DFT results

Q: What does r2SCAN give for BaGe3Ir (I4mm, No. 107)?
A: The interband contribution to ε2 at 0.5 eV is 41, the interband contribution to ε2 at 0.75 eV is 46, the interband contribution to ε2 at 1 eV is 37, the interband contribution to ε2 at 1.25 eV is 40, the interband contribution to ε2 at 1.5 eV is 29 and the interband contribution to ε2 at 2 eV is 12.

Task: estimate the r2SCAN result for B3ErMo (P21/m, No. 11).
Answer: interband contribution to ε2 at 0.5 eV 49, interband contribution to ε2 at 0.75 eV 40, interband contribution to ε2 at 1 eV 32, interband contribution to ε2 at 1.25 eV 27, interband contribution to ε2 at 1.5 eV 22 and interband contribution to ε2 at 2 eV 17

Task: estimate the r2SCAN result for In9Ni2Sr (P6/mmm, No. 191).
Answer: interband contribution to ε2 at 3 eV 14 and interband contribution to ε2 at 5 eV 4.0

Task: estimate the r2SCAN result for CoFeGeZn (I-4m2, No. 119).
Answer: interband contribution to ε2 at 3 eV 14 and interband contribution to ε2 at 5 eV 12

Q: What does r2SCAN give for Au6InSr2 (P-3m1, No. 164)?
A: The interband contribution to ε2 at 3 eV is 5.7 and the interband contribution to ε2 at 5 eV is 5.2.

Task: estimate the r2SCAN result for HfMg2Sc (P4mm, No. 99).
Answer: interband contribution to ε2 at 0.5 eV 31, interband contribution to ε2 at 0.75 eV 52, interband contribution to ε2 at 1 eV 35, interband contribution to ε2 at 1.25 eV 45, interband contribution to ε2 at 1.5 eV 35 and interband contribution to ε2 at 2 eV 25

Q: What does r2SCAN give for Ge3Ir4NbY2 (P-4m2, No. 115)?
A: The interband contribution to ε2 at 0.5 eV is 54, the interband contribution to ε2 at 0.75 eV is 25, the interband contribution to ε2 at 1 eV is 23, the interband contribution to ε2 at 1.25 eV is 18, the interband contribution to ε2 at 1.5 eV is 16 and the interband contribution to ε2 at 2 eV is 14.

Q: What does r2SCAN give for MgSc4Se5 (I4/m, No. 87)?
A: The interband contribution to ε2 at 0.5 eV is 58, the interband contribution to ε2 at 0.75 eV is 22, the interband contribution to ε2 at 1 eV is 9.5, the interband contribution to ε2 at 1.25 eV is 5.5, the interband contribution to ε2 at 1.5 eV is 3.8 and the interband contribution to ε2 at 2 eV is 1.9.

Task: estimate the r2SCAN+rVV10 result for Se4Y3 (I4/mmm, No. 139).
Answer: interband contribution to ε2 at 0.5 eV 0.59, interband contribution to ε2 at 0.75 eV 0.21, interband contribution to ε2 at 1 eV 0.09, interband contribution to ε2 at 1.25 eV 0.05, interband contribution to ε2 at 1.5 eV 0.09 and interband contribution to ε2 at 2 eV 1.2

Task: estimate the r2SCAN result for HfPd2Rh (P4/mmm, No. 123).
Answer: interband contribution to ε2 at 0.5 eV 21, interband contribution to ε2 at 0.75 eV 20, interband contribution to ε2 at 1 eV 19, interband contribution to ε2 at 1.25 eV 15, interband contribution to ε2 at 1.5 eV 12 and interband contribution to ε2 at 2 eV 21

Q: What does r2SCAN give for Si6Ta2Ti (C222, No. 21)?
A: The interband contribution to ε2 at 0.5 eV is 47, the interband contribution to ε2 at 0.75 eV is 22, the interband contribution to ε2 at 1 eV is 18, the interband contribution to ε2 at 1.25 eV is 16, the interband contribution to ε2 at 1.5 eV is 16 and the interband contribution to ε2 at 2 eV is 16.

Q: What does r2SCAN give for HfZrRh (P4/nmm)?
A: The interband contribution to ε2 at 3 eV is 17 and the interband contribution to ε2 at 5 eV is 9.7.

Q: What does r2SCAN give for Y4ZrAs5 (I4/m)?
A: The interband contribution to ε2 at 3 eV is 11 and the interband contribution to ε2 at 5 eV is 8.8.

Task: estimate the r2SCAN result for IrPt3Si4Y2 (P-4m2, No. 115).
Answer: interband contribution to ε2 at 3 eV 11 and interband contribution to ε2 at 5 eV 8.8

Task: estimate the r2SCAN result for BaCa3Cu (Pm-3m, No. 221).
Answer: interband contribution to ε2 at 3 eV 3.3 and interband contribution to ε2 at 5 eV 2.7

Task: estimate the r2SCAN result for Au2HfRh (Pmmn, No. 59).
Answer: interband contribution to ε2 at 0.5 eV 29, interband contribution to ε2 at 0.75 eV 28, interband contribution to ε2 at 1 eV 27, interband contribution to ε2 at 1.25 eV 23, interband contribution to ε2 at 1.5 eV 22 and interband contribution to ε2 at 2 eV 18